[DFT (r2SCAN)] NiPdSi2 [P21], +1.5% biaxial strain in the (100) plane: d_max from Pd to its first coordination shell = 3.166 Å, lattice strain perpendicular to the (100) planes = -1.736 %